First-principles data

| Formula | Space group | Case | Method | Remark | Result |
|---|---|---|---|---|---|
| (112̄0)-oriented YAgAl₄Ge₂ surface | R3̄m | 6.3 Å film | HISS | doubtful | theoretical E_gap 0.3 eV |
| Al₂Ga₂Se₄TeS | P1 | - | PET-OMat-S+D3(BJ) (machine-learned potential) | - | bulk elastic modulus 28 GPa |